Task: estimate the r²SCAN molecular dynamics result for the recoil ejection of MoN from the surface of (110) surface of molybdenum, initially bare, with 4.8 nitrogen atoms added per square nanometer (MoN with its shared ligands kicked outward normal to the surface, its Mo bonded to 10 surface Mo and 1 surface N atoms, its N atoms making 2 bonds to surface Mo, Mo 0.94 Å under the uppermost atom, 0.84 nm², 0 K) (remark: not checked against measurements).
Answer: estimated residual outward kinetic energy of Mo after escape, for a recoil energy of 10.92 eV 0.23 eV, estimated residual outward kinetic energy of Mo after escape, for a recoil energy of 11.22 eV 0.56 eV, estimated residual outward kinetic energy of Mo after escape, for a recoil energy of 13.05 eV 2.37 eV and estimated residual outward kinetic energy of Mo after escape, for a recoil energy of 16.18 eV 5.91 eV